Computed values

## C14H12N2O4Pb (P-1, triclinic)
r2SCAN+rVV10 results
elastic stiffness constant C45: -0.1 GPa
elastic stiffness constant C46: -0.1 GPa
elastic stiffness constant C56: -0.5 GPa